the gas-phase reaction In(hmds)3 → In(hmds)2 + hmds, hmds: bis(trimethylsilyl)amido by a collision-limit estimate on ωB97M-V//PBE0-D3(BJ) (remark: not checked against measurements) -> log10 of an upper bound on the high-pressure rate constant in s⁻¹ (200 °C) -15.6, log10 of an upper bound on the high-pressure rate constant in s⁻¹ (300 °C) -8.7, log10 of an upper bound on the high-pressure rate constant in s⁻¹ (400 °C) -3.9
the gas-phase reaction Rh(thd)(C2H4)2 → Rh(C2H4)2 + thd, thd: 2,2,6,6-tetramethyl-3,5-heptanedionato by a collision-limit estimate on ωB97M(2)//PBE0-D3(BJ) (remark: not checked against measurements) -> log10 of an upper bound on the high-pressure rate constant in s⁻¹ (200 °C) -22.3, log10 of an upper bound on the high-pressure rate constant in s⁻¹ (300 °C) -14.5, log10 of an upper bound on the high-pressure rate constant in s⁻¹ (400 °C) -9.1
the gas-phase reaction GeMe3Br → GeMe3 + Br by a collision-limit estimate on ωB97M(2)//PBE0-D3(BJ) (remark: not checked against measurements) -> log10 of an upper bound on the high-pressure rate constant in s⁻¹ (200 °C) -25.1, log10 of an upper bound on the high-pressure rate constant in s⁻¹ (300 °C) -17.8, log10 of an upper bound on the high-pressure rate constant in s⁻¹ (400 °C) -12.7
gas-phase reaction Rh(dmap)3 → Rh(dmap)2 + dmap, dmap: 1-dimethylamino-2-propoxo by a collision-limit estimate on r²SCAN-D4//PBE0-D3(BJ) (remark: not checked against measurements) -> log10 of an upper bound on the high-pressure rate constant in s⁻¹ (200 °C) 3.9, log10 of an upper bound on the high-pressure rate constant in s⁻¹ (300 °C) 7.2, log10 of an upper bound on the high-pressure rate constant in s⁻¹ (400 °C) 9.5
gas-phase reaction GeH3I → GeH3 + I by a collision-limit estimate on CCSD(T)//PBE0-D3(BJ) (remark: not checked against measurements) -> log10 of an upper bound on the high-pressure rate constant in s⁻¹ (200 °C) -13.9, log10 of an upper bound on the high-pressure rate constant in s⁻¹ (300 °C) -8.7, log10 of an upper bound on the high-pressure rate constant in s⁻¹ (400 °C) -5.0
gas-phase reaction Ru(EtCp)Me(CO)2 → Ru(EtCp)(CO)2 + Me by a collision-limit estimate on PBE0-D3(BJ) (remark: not checked against measurements) -> log10 of an upper bound on the high-pressure rate constant in s⁻¹ (200 °C) -6.1, log10 of an upper bound on the high-pressure rate constant in s⁻¹ (300 °C) -1.8, log10 of an upper bound on the high-pressure rate constant in s⁻¹ (400 °C) 1.2
gas-phase reaction GaH2 → GaH + H by a collision-limit estimate on ωB97M(2)//PBE0-D3(BJ) (remark: not checked against measurements) -> log10 of an upper bound on the high-pressure rate constant in s⁻¹ (200 °C) -3.1, log10 of an upper bound on the high-pressure rate constant in s⁻¹ (300 °C) 0.1, log10 of an upper bound on the high-pressure rate constant in s⁻¹ (400 °C) 2.4
gas-phase reaction CoCp(CO)(NH3) → CoCp(NH3) + CO by a collision-limit estimate on ωB97M-V//PBE0-D3(BJ) (remark: not checked against measurements; a ground state's spin is unsure) -> log10 of an upper bound on the high-pressure rate constant in s⁻¹ (200 °C) 6.6, log10 of an upper bound on the high-pressure rate constant in s⁻¹ (300 °C) 8.4, log10 of an upper bound on the high-pressure rate constant in s⁻¹ (400 °C) 9.7
gas-phase reaction MoCl3 → MoCl2 + Cl by a collision-limit estimate on r²SCAN-D4//PBE0-D3(BJ) (remark: not checked against measurements) -> log10 of an upper bound on the high-pressure rate constant in s⁻¹ (200 °C) -26.5, log10 of an upper bound on the high-pressure rate constant in s⁻¹ (300 °C) -18.9, log10 of an upper bound on the high-pressure rate constant in s⁻¹ (400 °C) -13.6
gas-phase reaction Se(NMe2)2 → Se(NMe2) + NMe2 by a collision-limit estimate on ωB97M(2)//PBE0-D3(BJ) (remark: not checked against measurements) -> log10 of an upper bound on the high-pressure rate constant in s⁻¹ (200 °C) -0.4, log10 of an upper bound on the high-pressure rate constant in s⁻¹ (300 °C) 3.1, log10 of an upper bound on the high-pressure rate constant in s⁻¹ (400 °C) 5.6
the gas-phase reaction Cu(guan) → Cu + guan, guan: N,N'-diisopropyl-2-dimethylamidoguanidinato by a collision-limit estimate on ωB97M(2)//PBE0-D3(BJ) (remark: not checked against measurements) -> log10 of an upper bound on the high-pressure rate constant in s⁻¹ (200 °C) -13.7, log10 of an upper bound on the high-pressure rate constant in s⁻¹ (300 °C) -8.4, log10 of an upper bound on the high-pressure rate constant in s⁻¹ (400 °C) -4.6
the gas-phase reaction [GaMe2Cl]2 → 2 GaMe2Cl by a collision-limit estimate on ωB97M-V//PBE0-D3(BJ) (remark: not checked against measurements) -> log10 of an upper bound on the high-pressure rate constant in s⁻¹ (200 °C) 7.0, log10 of an upper bound on the high-pressure rate constant in s⁻¹ (300 °C) 9.0, log10 of an upper bound on the high-pressure rate constant in s⁻¹ (400 °C) 10.4
gas-phase reaction RhCl → Rh + Cl by a collision-limit estimate on PBE0-D3(BJ) (remark: not checked against measurements; spin-orbit coupling is treated only roughly; a ground state's spin is unsure) -> log10 of an upper bound on the high-pressure rate constant in s⁻¹ (200 °C) -26.4, log10 of an upper bound on the high-pressure rate constant in s⁻¹ (300 °C) -19.2, log10 of an upper bound on the high-pressure rate constant in s⁻¹ (400 °C) -14.2
gas-phase reaction HfCl3(OSiMe3) → HfCl3 + OSiMe3 by a collision-limit estimate on CCSD(T)//PBE0-D3(BJ) (remark: not checked against measurements) -> log10 of an upper bound on the high-pressure rate constant in s⁻¹ (200 °C) -47.4, log10 of an upper bound on the high-pressure rate constant in s⁻¹ (300 °C) -35.8, log10 of an upper bound on the high-pressure rate constant in s⁻¹ (400 °C) -27.6
gas-phase reaction B(NEt2)3 → B(NEt2)2 + NEt2 by a collision-limit estimate on r²SCAN-D4//PBE0-D3(BJ) (remark: not checked against measurements) -> log10 of an upper bound on the high-pressure rate constant in s⁻¹ (200 °C) -23.2, log10 of an upper bound on the high-pressure rate constant in s⁻¹ (300 °C) -15.3, log10 of an upper bound on the high-pressure rate constant in s⁻¹ (400 °C) -9.7
the gas-phase reaction Ca(Me-amd)2 → Ca(Me-amd) + Me-amd, Me-amd: N,N'-dimethylacetamidinato by a collision-limit estimate on r²SCAN-D4//PBE0-D3(BJ) (remark: not checked against measurements) -> log10 of an upper bound on the high-pressure rate constant in s⁻¹ (200 °C) -24.2, log10 of an upper bound on the high-pressure rate constant in s⁻¹ (300 °C) -16.4, log10 of an upper bound on the high-pressure rate constant in s⁻¹ (400 °C) -11.0
gas-phase reaction SnI4 → SnI3 + I by a collision-limit estimate on CCSD(T)//PBE0-D3(BJ) (remark: not checked against measurements) -> log10 of an upper bound on the high-pressure rate constant in s⁻¹ (200 °C) -6.7, log10 of an upper bound on the high-pressure rate constant in s⁻¹ (300 °C) -2.4, log10 of an upper bound on the high-pressure rate constant in s⁻¹ (400 °C) 0.6
gas-phase reaction Pt(CO)3(py) → Pt(CO)2(py) + CO, py: pyridine by a collision-limit estimate on CCSD(T)//PBE0-D3(BJ) (remark: not checked against measurements; at the collision or kT/h limit) -> log10 of an upper bound on the high-pressure rate constant in s⁻¹ (300 °C) 13.1, log10 of an upper bound on the high-pressure rate constant in s⁻¹ (400 °C) 13.1
the gas-phase reaction InH2(iPr) → InH2 + iPr by a collision-limit estimate on r²SCAN-D4//PBE0-D3(BJ) (remark: not checked against measurements) -> log10 of an upper bound on the high-pressure rate constant in s⁻¹ (200 °C) -3.3, log10 of an upper bound on the high-pressure rate constant in s⁻¹ (300 °C) 0.4, log10 of an upper bound on the high-pressure rate constant in s⁻¹ (400 °C) 3.1
gas-phase reaction SiF3(NH2) → SiF2(NH2) + F by a collision-limit estimate on r²SCAN-D4//PBE0-D3(BJ) (remark: not checked against measurements) -> log10 of an upper bound on the high-pressure rate constant in s⁻¹ (200 °C) -55.8, log10 of an upper bound on the high-pressure rate constant in s⁻¹ (300 °C) -43.0, log10 of an upper bound on the high-pressure rate constant in s⁻¹ (400 °C) -34.0
gas-phase reaction Al(vinyl)3 → Al(vinyl)2 + vinyl by a collision-limit estimate on CCSD(T)//PBE0-D3(BJ) (remark: not checked against measurements) -> log10 of an upper bound on the high-pressure rate constant in s⁻¹ (200 °C) -23.2, log10 of an upper bound on the high-pressure rate constant in s⁻¹ (300 °C) -15.7, log10 of an upper bound on the high-pressure rate constant in s⁻¹ (400 °C) -10.5
gas-phase reaction Co(tBu-dad)2 → Co(tBu-dad) + tBu-dad, tBu-dad: 1,4-di-tert-butyl-1,4-diazabutadiene by a collision-limit estimate on ωB97M-V//PBE0-D3(BJ) (remark: not checked against measurements; spin-contaminated; a ground state's spin is unsure) -> log10 of an upper bound on the high-pressure rate constant in s⁻¹ (200 °C) -14.8, log10 of an upper bound on the high-pressure rate constant in s⁻¹ (300 °C) -8.5, log10 of an upper bound on the high-pressure rate constant in s⁻¹ (400 °C) -4.1
the gas-phase reaction InMe2 → InMe + Me by a collision-limit estimate on ωB97M-V//PBE0-D3(BJ) (remark: not checked against measurements) -> log10 of an upper bound on the high-pressure rate constant in s⁻¹ (200 °C) 3.8, log10 of an upper bound on the high-pressure rate constant in s⁻¹ (300 °C) 6.0, log10 of an upper bound on the high-pressure rate constant in s⁻¹ (400 °C) 7.6
gas-phase reaction CoCp(CO)(NMe3) → CoCp(CO) + NMe3 by a collision-limit estimate on CCSD(T)//PBE0-D3(BJ) (remark: not checked against measurements; a ground state's spin is unsure; a large T1 diagnostic) -> log10 of an upper bound on the high-pressure rate constant in s⁻¹ (200 °C) 10.0, log10 of an upper bound on the high-pressure rate constant in s⁻¹ (300 °C) 11.4, log10 of an upper bound on the high-pressure rate constant in s⁻¹ (400 °C) 12.3
the gas-phase reaction CoCp(CO)(py) → CoCp(py) + CO, py: pyridine by a collision-limit estimate on PBE0-D3(BJ) (remark: not checked against measurements; a ground state's spin is unsure) -> log10 of an upper bound on the high-pressure rate constant in s⁻¹ (200 °C) 4.2, log10 of an upper bound on the high-pressure rate constant in s⁻¹ (300 °C) 6.5, log10 of an upper bound on the high-pressure rate constant in s⁻¹ (400 °C) 8.1
the gas-phase reaction InH2(iBu) → InH2 + iBu by a collision-limit estimate on r²SCAN-D4//PBE0-D3(BJ) (remark: not checked against measurements) -> log10 of an upper bound on the high-pressure rate constant in s⁻¹ (200 °C) -6.2, log10 of an upper bound on the high-pressure rate constant in s⁻¹ (300 °C) -1.8, log10 of an upper bound on the high-pressure rate constant in s⁻¹ (400 °C) 1.3
the gas-phase reaction InEtCl2 → InCl2 + Et by a collision-limit estimate on PBE0-D3(BJ) (remark: not checked against measurements) -> log10 of an upper bound on the high-pressure rate constant in s⁻¹ (200 °C) -6.3, log10 of an upper bound on the high-pressure rate constant in s⁻¹ (300 °C) -1.8, log10 of an upper bound on the high-pressure rate constant in s⁻¹ (400 °C) 1.4
gas-phase reaction Rh(acac)3 → Rh(acac)2 + acac, acac: acetylacetonato by a collision-limit estimate on ωB97M(2)//PBE0-D3(BJ) (remark: not checked against measurements) -> log10 of an upper bound on the high-pressure rate constant in s⁻¹ (200 °C) -11.9, log10 of an upper bound on the high-pressure rate constant in s⁻¹ (300 °C) -5.9, log10 of an upper bound on the high-pressure rate constant in s⁻¹ (400 °C) -1.7
gas-phase reaction InCl3(PMe3) → InCl3 + PMe3 by a collision-limit estimate on CCSD(T)//PBE0-D3(BJ) (remark: not checked against measurements) -> log10 of an upper bound on the high-pressure rate constant in s⁻¹ (200 °C) 2.3, log10 of an upper bound on the high-pressure rate constant in s⁻¹ (300 °C) 5.1, log10 of an upper bound on the high-pressure rate constant in s⁻¹ (400 °C) 7.0
gas-phase reaction SiH3(hmds) → SiH3 + hmds, hmds: bis(trimethylsilyl)amido by a collision-limit estimate on ωB97M-V//PBE0-D3(BJ) (remark: not checked against measurements) -> log10 of an upper bound on the high-pressure rate constant in s⁻¹ (200 °C) -30.4, log10 of an upper bound on the high-pressure rate constant in s⁻¹ (300 °C) -21.7, log10 of an upper bound on the high-pressure rate constant in s⁻¹ (400 °C) -15.6
gas-phase reaction Hf(MeCp)(NMe2)3 → Hf(MeCp)(NMe2)2 + NMe2 by a collision-limit estimate on PBE0-D3(BJ) (remark: not checked against measurements) -> log10 of an upper bound on the high-pressure rate constant in s⁻¹ (200 °C) -19.2, log10 of an upper bound on the high-pressure rate constant in s⁻¹ (300 °C) -12.4, log10 of an upper bound on the high-pressure rate constant in s⁻¹ (400 °C) -7.6
gas-phase reaction SnCl2(NMe2)2 → SnCl2(NMe2) + NMe2 by a collision-limit estimate on CCSD(T)//PBE0-D3(BJ) (remark: not checked against measurements) -> log10 of an upper bound on the high-pressure rate constant in s⁻¹ (200 °C) -4.1, log10 of an upper bound on the high-pressure rate constant in s⁻¹ (300 °C) 0.3, log10 of an upper bound on the high-pressure rate constant in s⁻¹ (400 °C) 3.3